Computed values

| Formula | Space group | Functional | Result |
|---|---|---|---|
| Rb4AgI2Br | P2/m | r²SCAN+rVV10 | 4p orbital population per Br atom (occupied states) 5.8; Br 4p-band center vs. VBM (occupied states) -2.69 eV |
| Zn2Cr3O8 | P-1 | r²SCAN+U | 3d orbital population per Zn atom (occupied states) 9.9; Zn 3d-band center vs. VBM (occupied states) -5.22 eV; 3d orbital population per Cr atom (occupied states) 3.9; Cr 3d-band center vs. VBM (occupied states) -3.23 eV; 2p orbital population per O atom (occupied states) 5.0; O 2p-band center vs. VBM (occupied states) -3.58 eV |
| LaYSb2O8 | I-4 | DFT (r2SCAN) | 5s orbital population per Sb atom (occupied states) 0.7; Sb 5s-band center vs. VBM (occupied states) -6.96 eV; 5p orbital population per Sb atom (occupied states) 1.1; Sb 5p-band center vs. VBM (occupied states) -3.74 eV; 2p orbital population per O atom (occupied states) 4.9; O 2p-band center vs. VBM (occupied states) -1.80 eV |
| BaUBr6 | Cc | r²SCAN+rVV10 | 5p orbital population per Ba atom (occupied states) 6.0; Ba 5p-band center vs. VBM (occupied states) -12.62 eV; 6d orbital population per U atom (occupied states) 2.2; 5f orbital population per U atom (occupied states) 2.8; U 5f-band center vs. VBM (occupied states) -0.72 eV; 4p orbital population per Br atom (occupied states) 5.4 |
| NbO2 | C2 | DFT (r2SCAN) | 4d orbital population per Nb atom (occupied states) 2.9; centre of gravity of the occupied Nb 4d states with respect to the Fermi energy -5.43 eV; 2p orbital population per O atom (occupied states) 4.8; centre of gravity of the occupied O 2p states with respect to the Fermi energy -6.00 eV |
| Y4InC2S | P-6m2 | DFT (r2SCAN) | 4d orbital population per Y atom (occupied states) 1.8; 5s orbital population per In atom (occupied states) 1.3; centre of gravity of the occupied In 5s states with respect to the Fermi energy -4.66 eV; 5p orbital population per In atom (occupied states) 2.1; centre of gravity of the occupied In 5p states with respect to the Fermi energy -1.18 eV; 2p orbital population per C atom (occupied states) 3.4 |
| La2RhZnIn | P21/m | DFT (r2SCAN) | 3d orbital population per Zn atom (occupied states) 9.9; centre of gravity of the occupied Zn 3d states with respect to the Fermi energy -7.22 eV; 5s orbital population per In atom (occupied states) 1.3; centre of gravity of the occupied In 5s states with respect to the Fermi energy -5.43 eV; 5p orbital population per In atom (occupied states) 2.6; centre of gravity of the occupied In 5p states with respect to the Fermi energy -1.56 eV |
| Li3ScF6 | P-3c1 | DFT (r2SCAN) | 3d orbital population per Sc atom (occupied states) 1.0; Sc 3d-band center vs. VBM (occupied states) -1.89 eV; 2p orbital population per F atom (occupied states) 5.7; F 2p-band center vs. VBM (occupied states) -1.14 eV |
| WCoP | P-62m | DFT (r2SCAN) | 5d orbital population per W atom (occupied states) 5.3; centre of gravity of the occupied W 5d states with respect to the Fermi energy -3.38 eV; 3d orbital population per Co atom (occupied states) 7.9; centre of gravity of the occupied Co 3d states with respect to the Fermi energy -2.30 eV; 3p orbital population per P atom (occupied states) 3.5; centre of gravity of the occupied P 3p states with respect to the Fermi energy -6.08 eV |
| LaScIn6 | P4/mmm | DFT (r2SCAN) | 5s orbital population per In atom (occupied states) 1.1; centre of gravity of the occupied In 5s states with respect to the Fermi energy -5.33 eV; 5p orbital population per In atom (occupied states) 1.9; centre of gravity of the occupied In 5p states with respect to the Fermi energy -2.97 eV |
| Ti2SiSb3 | P-4m2 | DFT (r2SCAN) | 3d orbital population per Ti atom (occupied states) 3.1; centre of gravity of the occupied Ti 3d states with respect to the Fermi energy -1.78 eV; 3p orbital population per Si atom (occupied states) 2.9; centre of gravity of the occupied Si 3p states with respect to the Fermi energy -3.98 eV; 5s orbital population per Sb atom (occupied states) 1.6; centre of gravity of the occupied Sb 5s states with respect to the Fermi energy -9.65 eV |
| Ruddlesden–Popper LiLaTiO4 | - | DFT (r2SCAN) | 2p orbital population per O atom (occupied states) 4.9; O 2p-band center vs. VBM (occupied states) -2.05 eV |
| PtAu2 | R-3m | DFT (r2SCAN) | 5d orbital population per Pt atom (occupied states) 9.1; centre of gravity of the occupied Pt 5d states with respect to the Fermi energy -2.74 eV; 5d orbital population per Au atom (occupied states) 9.7; centre of gravity of the occupied Au 5d states with respect to the Fermi energy -4.26 eV |
| LiCaSnN | I4mm | DFT (r2SCAN) | 5s orbital population per Sn atom (occupied states) 1.5; centre of gravity of the occupied Sn 5s states with respect to the Fermi energy -7.24 eV; 5p orbital population per Sn atom (occupied states) 2.7; centre of gravity of the occupied Sn 5p states with respect to the Fermi energy -2.77 eV; 2p orbital population per N atom (occupied states) 4.6; centre of gravity of the occupied N 2p states with respect to the Fermi energy -2.72 eV |
| Ba2Pd4ZnSb3 | P-4m2 | DFT (r2SCAN) | 5s orbital population per Sb atom (occupied states) 1.7; centre of gravity of the occupied Sb 5s states with respect to the Fermi energy -9.63 eV; 5p orbital population per Sb atom (occupied states) 3.9; centre of gravity of the occupied Sb 5p states with respect to the Fermi energy -2.98 eV |
| Rb3AcBi2S6 | C2/m | r²SCAN+rVV10 | 4p orbital population per Rb atom (occupied states) 6.0; Rb 4p-band center vs. VBM (occupied states) -10.20 eV; 6s orbital population per Bi atom (occupied states) 2.0; Bi 6s-band center vs. VBM (occupied states) -9.32 eV; 6p orbital population per Bi atom (occupied states) 2.1; 6d orbital population per Ac atom (occupied states) 1.8 |
| Sr8Pd2In | C2/m | DFT (r2SCAN) | 4d orbital population per Pd atom (occupied states) 9.7; centre of gravity of the occupied Pd 4d states with respect to the Fermi energy -2.75 eV; 5s orbital population per In atom (occupied states) 1.7; centre of gravity of the occupied In 5s states with respect to the Fermi energy -4.97 eV; 5p orbital population per In atom (occupied states) 3.6; centre of gravity of the occupied In 5p states with respect to the Fermi energy -0.94 eV |
| C18H18N4O8S2Zn | P-1 | r²SCAN+rVV10 | 2p orbital population per N atom (occupied states) 3.6; N 2p-band center vs. VBM (occupied states) -3.92 eV; 1s orbital population per H atom (occupied states) 0.5; H 1s-band center vs. VBM (occupied states) -6.41 eV; 3d orbital population per Zn atom (occupied states) 10; Zn 3d-band center vs. VBM (occupied states) -4.08 eV |
| CaPtGaSn | C2/m | DFT (r2SCAN) | 5d orbital population per Pt atom (occupied states) 9.1; centre of gravity of the occupied Pt 5d states with respect to the Fermi energy -3.74 eV; 4s orbital population per Ga atom (occupied states) 1.3; centre of gravity of the occupied Ga 4s states with respect to the Fermi energy -6.52 eV; 4p orbital population per Ga atom (occupied states) 2.4; centre of gravity of the occupied Ga 4p states with respect to the Fermi energy -3.06 eV |
| V3GeC | Cmcm | DFT (r2SCAN) | 3d orbital population per V atom (occupied states) 3.9; centre of gravity of the occupied V 3d states with respect to the Fermi energy -2.39 eV; 4s orbital population per Ge atom (occupied states) 1.4; centre of gravity of the occupied Ge 4s states with respect to the Fermi energy -9.81 eV; 4p orbital population per Ge atom (occupied states) 3.1; centre of gravity of the occupied Ge 4p states with respect to the Fermi energy -3.87 eV |
| CePrGeBr2 | P3m1 | r²SCAN+rVV10 | 5d orbital population per Ce atom (occupied states) 1.8; Ce 5d-band center vs. VBM (occupied states) -2.64 eV; 4f orbital population per Ce atom (occupied states) 1.2; Ce 4f-band center vs. VBM (occupied states) -0.11 eV; 5d orbital population per Pr atom (occupied states) 1.9; Pr 5d-band center vs. VBM (occupied states) -2.53 eV |
| Mn3Ge5Br16 | Cm | r²SCAN+U+rVV10 | 3d orbital population per Mn atom (occupied states) 5.2; Mn 3d-band center vs. VBM (occupied states) -3.64 eV; 4s orbital population per Ge atom (occupied states) 2.0; Ge 4s-band center vs. VBM (occupied states) -6.14 eV; 4p orbital population per Ge atom (occupied states) 1.7; 4p orbital population per Br atom (occupied states) 5.4 |
| TiVGa | P4/nmm | DFT (r2SCAN) | 3d orbital population per Ti atom (occupied states) 2.9; centre of gravity of the occupied Ti 3d states with respect to the Fermi energy -1.50 eV; 3d orbital population per V atom (occupied states) 4.0; centre of gravity of the occupied V 3d states with respect to the Fermi energy -1.48 eV; 4s orbital population per Ga atom (occupied states) 1.2; centre of gravity of the occupied Ga 4s states with respect to the Fermi energy -7.00 eV |
| Li8GeO6 | P63cm | DFT (r2SCAN) | 4s orbital population per Ge atom (occupied states) 0.5; Ge 4s-band center vs. VBM (occupied states) -6.92 eV; 4p orbital population per Ge atom (occupied states) 1.0; Ge 4p-band center vs. VBM (occupied states) -4.19 eV; 2p orbital population per O atom (occupied states) 5.3; O 2p-band center vs. VBM (occupied states) -1.84 eV |